Q: What does DFT-r2SCAN give for orthorhombic V₄ZrN₅ in Immm (under uniaxial strain of -1.2% in the [100] direction)?
A: The average DOS within approximately ±0.2 eV of the Fermi level is 0.680 states/eV per atom and the uniaxial stress (tension positive) is -5.122 GPa.

Q: What does DFT-PBEsol give for hexagonal NbZrN₂ in P6̄m2 (+0.5% equibiaxial strain in (0001))?
A: The average DOS within approximately ±0.2 eV of the Fermi level is 0.396 states/eV per atom, the average band velocity magnitude at EF is 4.257 10⁵ m/s, the energy relative to the unstrained structure is 1.080 meV/atom and the average in-plane stress (tensile positive) is 3.101 GPa.

Task: estimate the DFT (LDA) result for monoclinic Mo₂WNb in P2/m (+2% equibiaxial strain in (001)).
Answer: average DOS within approximately ±0.2 eV of the Fermi level 0.479 states/eV per atom, average band velocity magnitude at EF 7.215 10⁵ m/s, energy relative to the unstrained structure 16.25 meV/atom and average in-plane stress (tensile positive) 8.106 GPa

Q: What does DFT-PBE give for orthorhombic NbZr₃N₄ in Cmmm (strained +2.25% in shear between [001] and [010])?
A: The average DOS within approximately ±0.2 eV of the Fermi level is 0.378 states/eV per atom.

Q: What does LAK give for trigonal MoVP₂ in P3m1?
A: The average DOS within approximately ±0.2 eV of the Fermi level is 0.513 states/eV per atom.

Q: What does DFT-PBE give for trigonal Pt₂Ge₃ in P3̄m1 (in the Ni₂Ge₃ lattice)?
A: The average DOS within approximately ±0.2 eV of the Fermi level is 0.442 states/eV per atom, the intraband plasma frequency ωp (isotropic average) is 7.114 eV, the Drude plasma frequency for light polarized in the basal plane is 7.592 eV, the c-axis Drude plasma frequency is 6.046 eV, the ρ0λ averaged over transport directions is 8.586 10⁻¹⁶ Ω m² and the ρλ perpendicular to the c-axis is 7.708 10⁻¹⁶ Ω m².

Task: estimate the PBEsol+SOC result for orthorhombic Cu₃BaO₄ in Cmmm (+3% equibiaxial strain in (001)).
Answer: average DOS within approximately ±0.2 eV of the Fermi level 0.398 states/eV per atom

Q: What does revTPSS give for tetragonal double perovskite CoIrSr₂O₆?
A: The average DOS within approximately ±0.2 eV of the Fermi level is 0.385 states/eV per atom, the spin polarization P close to the Fermi level is -75.18 % and the highest spin moment of any atom is 2.793 μB.

Task: estimate the DFT-PBE result for cubic PbCr₃ in Pm3̄n (remark: doubtful).
Answer: average DOS within approximately ±0.2 eV of the Fermi level 1.055 states/eV per atom

Task: estimate the rVV10 result for tetragonal AuPd₆Al in P4/mmm.
Answer: average DOS within approximately ±0.2 eV of the Fermi level 0.912 states/eV per atom

Task: estimate the DFT (LDA) result for Li2H2PCl in Amm2.
Answer: average DOS within approximately ±0.2 eV of the Fermi level 0.092 states/eV per atom

Task: estimate the DFT-PBE result for tetragonal WTiN₂ in P4/mmm.
Answer: average DOS within approximately ±0.2 eV of the Fermi level 0.535 states/eV per atom

Task: estimate the AM05 result for orthorhombic VGeGa in Fdd2 (in the VGeSi lattice).
Answer: average DOS within approximately ±0.2 eV of the Fermi level 0.419 states/eV per atom

Q: What does DFT-PBE give for tetragonal AgRe₄ in I4/mmm?
A: The average DOS within approximately ±0.2 eV of the Fermi level is 1.001 states/eV per atom.

Q: What does DFT-r2SCAN give for cubic TlPr₃ in Pm3̄m (in the La₃Tl lattice)?
A: The average DOS within approximately ±0.2 eV of the Fermi level is 1.256 states/eV per atom, the average band velocity magnitude at EF is 1.911 10⁵ m/s, the spin polarization P close to the Fermi level is 65.29 % and the highest spin moment of any atom is 2.660 μB.

Task: estimate the DFT (LDA) result for orthorhombic GeSiCSn in Pmm2 (under an applied pressure of 16 GPa).
Answer: average DOS within approximately ±0.2 eV of the Fermi level 0.231 states/eV per atom and average band velocity magnitude at EF 8.982 10⁵ m/s